Computed values

hexagonal Ti$_{2}$PSb (P6$_{3}$/mmc) / PBEsol / mean density of states in a window of roughly ±0.2 eV centred on E$_{F}$: 0.341 states/eV per atom